Ca2Rh2Sn3 (C2/m)
functional: r2SCAN meta-GGA
L*: 74
colour parameter a*: 0.00
b*: 1
CIE 1976 a,b chroma: 1

hexagonal Th-Pt-Ga compound ThPtGa (P-62m)
functional: r2SCAN meta-GGA
L*: 79
colour parameter a*: 1
b*: 4
CIE 1976 a,b chroma: 4